DD-RSH-CAM with spin-orbit coupling predicts that SSeSi (P21/c, monoclinic) has a calculated band gap of 4.70 eV.
r2SCANh predicts that Ba2MnTe3 (Pnma, orthorhombic) has a calculated band gap of 2.22 eV.
DD-r2SCANH with spin-orbit coupling gives O6SrTeZr (P312, trigonal) a calculated band gap of 6.11 eV.
hybrid DFT (HSE06) gives BaCaTe4 (P4/nbm, tetragonal) a calculated band gap of 0.87 eV.
hybrid DFT (HSE06) gives SSe3Zn4 (R3m, rhombohedral) a calculated band gap of 2.48 eV.
DFT (r2SCAN) predicts that Fe2Mn13 (P-1, triclinic) has a calculated band gap of 0.00 eV.
hybrid DFT (HSE06) predicts that ytterbium orthotantalate (YbTaO4) (P2/c, monoclinic) has a calculated band gap of 4.61 eV.
hybrid DFT (HSE06) predicts that LiCdSb (F-43m) has a calculated band gap of 0.98 eV.
DFT (r2SCAN) gives In2O9Sc4 (P-3c1, trigonal) a calculated band gap of 4.44 eV.
DFT (r2SCAN) gives BCo3LaSi (P6/mmm, hexagonal) a calculated band gap of 0.00 eV.
DFT (r2SCAN) predicts that C4RhSc3 (C2/m, monoclinic) has a calculated band gap of 0.00 eV.
hybrid DFT (HSE06) predicts that BLi2NaO8P2 (P-1, triclinic) has a calculated band gap of 8.02 eV.
hybrid DFT (HSE06) predicts that Al3N4Y (P-43m, cubic) has a calculated band gap of 3.64 eV.
r2SCAN+rVV10 predicts that Rb3TaTe3Se (R3m) has a calculated band gap of 1.71 eV.
Experimentally, CoLa3 (Pnma) has a band gap of 0 eV (D0_11, a metal, no gap). DFT-PBEsol predicts that CoLa3 (Pnma, orthorhombic) has a calculated band gap of 0.00 eV.
hybrid DFT (HSE06) gives As3KSn3 (Pnma, orthorhombic) a calculated band gap of 0.87 eV.